| crystal | space group | system | theory | remark | result |
|---|---|---|---|---|---|
| a-InGaZnO4 (low density, 5.24 g/cc) | - | O atom (neighbours Ga at 1.84 Å (which has 4 O), In at 2.11 Å (5 O), In at 2.12 Å (4 O); 2.98 Å from the defect) at an O vacancy (charge +2; the missing O was bonded to 2 In and 2 Zn; nearest metals Zn at 2.3 Å, In at 2.5 Å, Zn at 3.1 Å, Ga at 3.3 Å and In at 3.3 Å) | LAK ΔSCF on r2SCAN geometries | not checked against measurements; a learned potential made the glass; without the cell's charged background, about 0.2 eV higher per unit of positive charge | core-level O 1s binding-energy shift (relative to its element's mean in the defect-free film) 0.78 eV |
| α-cristobalite SiO2(101) with 4.9 single silanols per nm² | - | O atom (in Cl2H2MoO2; bonded to H and Mo; one of 2 alike) of the adsorbed product of the step O-MoCl3(OH)* + H2O → O-MoCl2(OH)2* + HCl (earlier: MoCl5 binds at O-H and loses Cl as HCl, then H2O replaces the grafted group's Cl with OH, releasing HCl), coverage 0.61 per nm² | PBEsol ΔSCF on r2SCAN+rVV10 geometries | not checked against measurements; the product may have lower forms | core-level O 1s binding-energy shift (relative to O bonded to 2 H in gaseous H2O) -2.19 eV |
| clean (001) face of HfO2 in the monoclinic phase | - | O atom (in O2; bonded to O, and to 2 Hf of the surface; O-O 1.40 Å, O-surface Hf 2.19 to 2.30 Å) of reacted O3 (split into O2 (on Hf) and O (on Hf and O)), θ = 0.95 nm⁻² | HSE06 ΔSCF on r2SCAN+rVV10 geometries | not checked against measurements; the surface is metastable, as it has a lower form; other products may be lower; less sure, as electrons probably drifted into a level that the hole pulls down | core-level O 1s binding-energy shift (relative to O bonded to O in gaseous O3) -3.41 eV |
| amorphous Ga2O3 | - | O atom (of a hydroxyl; neighbours Ga at 1.83 Å (which has 4 O), Ga at 1.93 Å (5 O); H at 1.019 Å; 1.02 Å from the defect) at interstitial H (charge -1; as a hydroxyl; nearest metals Ga at 2.2 Å, Ga at 2.7 Å, Ga at 3.0 Å, Ga at 3.2 Å and Ga at 3.3 Å) | LAK ΔSCF on r2SCAN geometries | a learned potential made the glass; metals trap two of the electrons, and in HSE06 such forms are almost never as stable as charge +1; includes a lasting rearrangement of the glass; without the cell's charged background, about 0.2 eV higher per unit of positive charge | core-level O 1s binding-energy shift (relative to its element's mean in the defect-free film) 0.86 eV |
| all-amorphous Al2O3-on-In3GaZn2O8 stack | - | O atom (bonded to 2 Al at 1.75 to 1.91 Å and 1 In at 2.21 Å; 2.5 Å from the defect's centre; 0.9 Å into the amorphous Al2O3 from the interface) at an O vacancy (charge 0; 0.1 Å into the amorphous In3GaZn2O8 from the interface) in a stack | HSE06 ΔSCF | atoms' shifts narrowly missed their lab check; one small model of the interface; not converged with the cell's size; includes this model's interface dipole | core-level O 1s binding-energy shift (relative to the mean line inside the amorphous In3GaZn2O8 without the defect) 0.41 eV |
| OH-terminated amorphous Al2O3 (7.2 OH nm⁻²) | - | O atom (bonded to C) of intact adsorbed RuCpEt(CO)2, θ = 0.90 nm⁻² | HSE06 ΔSCF on r2SCAN+rVV10 geometries | not checked against measurements; one small patch, and a learned potential made the glass; the surface is metastable, as it has a lower form | core-level O 1s binding-energy shift (relative to O bonded to C in gaseous RuCpEt(CO)2) 0.00 eV |
| hafnium zirconium oxide HfZrO4 | #7 | O self-interstitial neighboring Si on the Hf site, polar orthorhombic phase, Hf and Zr in alternate (001) planes, charge 0, atom: O with 1 O at 1.44 Å, 1 Hf at 2.15 Å and 1 Zr at 2.17 Å, bonded to the defect's own O | r2SCAN ΔSCF | such values missed their lab check | core-level O 1s binding-energy shift (relative to the same site in the perfect crystal) 2.11 eV; core-level O 1s binding-energy shift (relative to the mean over O's sites in the perfect crystal) 1.89 eV; initial-state part of the O 1s shift (relative to the same site in the perfect crystal) 1.94 eV; final-state (screening) part of the O 1s shift (relative to the same site in the perfect crystal) 0.17 eV |